Simulation summary

Task: estimate the HSE06-D3(BJ)//r2SCAN+rVV10 result for the etch step Cl(g) → Cl (on its neighbour Si), with none of the surface's bonds parted (the first reaction of Cl• near the Si-Si back bond of (*Si)2(*SiCl)SiCl; doped with As; As in place of a subsurface Si, two bonds from the site) on Si(100)-(2×1) slab fully Cl-capped at the dimers, one Cl per dimer atom (1.18 nm² cell) (remark: this method missed its lab check on barriers; a lower path may exist; another bond may react more easily; semilocal DFT tends to lower or remove radicals' barriers; the etchant has already bound at the start; the saddle may be that of another motion).
Answer: transition-state energy relative to the initial state of the path 0.02 eV